Simulation summary

| crystal | case | functional | remark | quadrupole coupling C_Q of ¹⁷O [MHz] |
|---|---|---|---|---|
| a-InGaZnO4 model prepared by cooling at 270 K/ps | O atom (bonded to 1 In, 2 Ga and 1 Zn; to 1 In, 1 Ga and 1 Zn without the defect; 2.36 Å from the defect) at an O vacancy holding two H (charge +2; as one H on metal and a hydroxyl; the missing O was bonded to 2 In, 1 Ga and 1 Zn; nearest metals Ga at 1.7 Å, Zn at 2.2 Å, In at 2.3 Å, In at 2.3 Å and In at 3.7 Å) | HSE06 on r²SCAN geometries | such values missed their lab check; a learned potential made the glass; the sign means little, as η is near 1 | -1.46 |